Calculated properties

r2SCAN+rVV10 predicts that the reaction N-H* + Hf(NEtMe)4 → N-Hf(NEtMe)3* + HNEtMe (Hf(NEtMe)4 = tetrakis(ethylmethylamido)hafnium) on AlN(0001) with a mixed 3:1 NH₂:NH₃ termination, one group on every top Al atom (supercell area of 1.00 nm²) (remark: the polar slab has an unscreened field) has a length of the new Hf-N bond in the product of 2.25 Å.
r2SCAN+rVV10 predicts that the reaction N-H* + Hf(NEtMe)4 → N-Hf(NEtMe)3* + HNEtMe (first ligand exchange) on α-cristobalite SiO2(101) with 4.9 NH2 per nm² (1.63 nm² cell) (remark: the surface is metastable, as it has a lower form) has a length of the new Hf-N bond in the product of 2.06 Å.
r2SCAN+rVV10 gives the reaction N-H* + HfCl4 → N-HfCl3* + HCl on TiN(111), with a full layer of NH in the places of the next N (0.93 nm² cell) a length of the new Hf-N bond in the product of 2.11 Å.
r2SCAN+rVV10 predicts that the reaction HfCl4 → HfCl3* + Cl* (dissociative adsorption) on monolayer h-BN (simulation cell of area 1.35 nm²) has a length of the new Hf-N bond in the product of 2.48 Å and a length of the new Cl-B bond in the product of 2.02 Å.
r2SCAN+rVV10 predicts that the reaction N-H* + HfCl4 → N-HfCl3* + HCl on θ-TaN(0001), with a full layer of NH in the places of the next N (supercell area of 0.89 nm²) (remark: its electronic state is in doubt) has a length of the new Hf-N bond in the product of 2.09 Å.
r2SCAN+rVV10 gives the reaction N-H* + Hf(NMe2)4 → N-Hf(NMe2)3* + HNMe2 (first ligand exchange) on β-Si₃N₄(10-10) terminated with 4.5 NH₂ and 4.5 NH groups per nm² (surface supercell of 1.32 nm²) a length of the new Hf-N bond in the product of 2.11 Å.